Formula	Symmetry	Theory	Average DOS within approximately ±0.4 eV of the Fermi level [states/eV per atom]	Free-carrier plasma energy averaged over all directions [eV]	ρ_0λ averaged over transport directions [10⁻¹⁶ Ω m²]
zirconium	No. 225	GGA-PBE	1.501	6.547	5.916